tetragonal ordered Mg0.25Cd0.5Zn0.25S in #111 / r²SCAN / formation energy: -1.05 eV atom⁻¹